Compound; Functional; Remark; Result
10^18 cm⁻³ Sb-doped MoTe₂ from growth at 650 °C and anion share 0.3; VASP (PBEsol); -; "log10 hole carrier concentration (cm-3) 17.51; thermal ionisation energy of the acceptor 0.147 eV; chemical potential excess over saturation -0.257 eV"
GaSb doped to 10^19.15 cm⁻³ with zinc, grown at 500 °C in 10^−1 bar of hydrogen with the anion chemical potential a fraction 0.7 of the way from the anion-poor to the anion-rich limit, and subsequently annealed at 400 °C; VASP (PBEsol with hybrid band edges); -; "log10 hole carrier concentration (cm-3) 19.15; decimal logarithm of the compensation charge density in cm⁻³ 14.47; chemical potential excess over saturation -0.419 eV"
Li- and Al-doped ZnTe (N_Li = 10^20.7 cm⁻³, N_Al = 10^20.7 cm⁻³, T_growth = 1000 °C, anion share = 0.4); VASP (PBEsol with hybrid band edges); -; "log10 hole carrier concentration (cm-3) 17.20; log10 of the solubility limit in cm⁻³ 21.20; chemical potential excess over saturation -0.143 eV"
phosphorus-doped MgTe containing 10 mol% CdTe, with a dopant concentration of 10^20 cm⁻³, after growth in 10^0 bar of hydrogen at 1000 °C and anion share 0.5 followed by annealing at 400 °C; our DFT code (r2SCAN); -; "log10 hole carrier concentration (cm-3) 19.02; thermal ionisation energy of the acceptor 0.217 eV; decimal logarithm of the compensation charge density in cm⁻³ 18.72; chemical potential excess over saturation 0.569 eV"
tantalum-doped WSe₂ containing 30 mol% WS₂, with a dopant concentration of 10^20.62 cm⁻³, after growth in 10^−4 bar of hydrogen at 1100 °C and anion share 0.7 followed by annealing at 550 °C; VASP (PBEsol with hybrid band edges); hydrogen from H2 or its compound with the anion, whichever gives it the lower chemical potential; "log10 hole carrier concentration (cm-3) 20.62; log10 of the solubility limit in cm⁻³ 20.75; chemical potential excess over saturation -0.0845 eV"
GaAs doped to 10^19.7 cm⁻³ with beryllium, grown at 900 °C in 10^−1 bar of hydrogen with the anion chemical potential a fraction 0.5 of the way from the anion-poor to the anion-rich limit, and subsequently annealed at 400 °C; HSE (33% exact exchange) defect energies in mass action; -; "log10 hole carrier concentration (cm-3) 19.70; decimal logarithm of the compensation charge density in cm⁻³ 16.35; chemical potential excess over saturation -0.212 eV"
10^19.25 cm⁻³ Mg-doped InP from growth at 1000 °C and anion share 0.65; VASP (PBEsol with hybrid band edges); -; "log10 hole carrier concentration (cm-3) 18.35; log10 of the solubility limit in cm⁻³ 19.32; chemical potential excess over saturation -0.0129 eV"
gallium-doped germanium grown at 750 °C with a dopant concentration of 10^19.75 cm⁻³; our DFT code (r2SCAN); -; "log10 hole carrier concentration (cm-3) 19.75; thermal ionisation energy of the acceptor 0.00847 eV; chemical potential excess over saturation -0.702 eV"
10^20 cm⁻³ Nb-doped MoS₂ from growth at 1100 °C and anion share 0.9; our DFT code (r2SCAN); -; "log10 hole carrier concentration (cm-3) 20.00; thermal ionisation energy of the acceptor 0.0980 eV; log10 of the solubility limit in cm⁻³ 20.89; chemical potential excess over saturation -0.600 eV"
4H polytype of SiC containing 10^18.1 Al atoms/cm³ and 10^19.8 Ge atoms/cm³ as dopants after growth at 1750 °C with anion share 1; VASP (PBEsol with hybrid band edges); -; "log10 hole carrier concentration (cm-3) 16.05; thermal ionisation energy of the acceptor 0.354 eV; chemical potential excess over saturation -0.236 eV"
10^19.75 cm⁻³ Be-doped BAs from growth at 800 °C and anion share 1; our DFT code (r2SCAN); -; "log10 hole carrier concentration (cm-3) 19.75; chemical potential excess over saturation 0.208 eV"
Al-doped 4H-SiC (N_Al = 10^19.5 cm⁻³, T_growth = 2050 °C, anion share = 1); VASP (PBEsol with hybrid band edges); -; "log10 hole carrier concentration (cm-3) 17.09; decimal logarithm of the compensation charge density in cm⁻³ 16.35; chemical potential excess over saturation -0.521 eV"
10^16 cm⁻³ Tl-doped SnO from growth at 650 °C and anion share 1; VASP (PBEsol with hybrid band edges); -; log10 hole carrier concentration (cm-3) 16.34
Si, doped with 10^19.45 cm⁻³ In, grown at 1200 °C; VASP (PBEsol with hybrid band edges); -; "log10 hole carrier concentration (cm-3) 18.82; decimal logarithm of the compensation charge density in cm⁻³ 14.34; log10 of the solubility limit in cm⁻³ 17.68"
SnSe doped to 10^19.03 cm⁻³ with sodium, grown at 380 °C in 10^−2 bar of hydrogen with the anion chemical potential a fraction 1 of the way from the anion-poor to the anion-rich limit, and subsequently annealed at 250 °C; VASP (PBEsol); -; "log10 hole carrier concentration (cm-3) 19.81; log10 of the solubility limit in cm⁻³ 20.46; chemical potential excess over saturation -0.338 eV"
MoTe2, doped with 10^18.5 cm⁻³ Nb, grown at 800 °C with anion share 0.6; VASP (PBEsol with hybrid band edges); -; "log10 hole carrier concentration (cm-3) 18.11; log10 of the solubility limit in cm⁻³ 20.87; chemical potential excess over saturation -0.919 eV"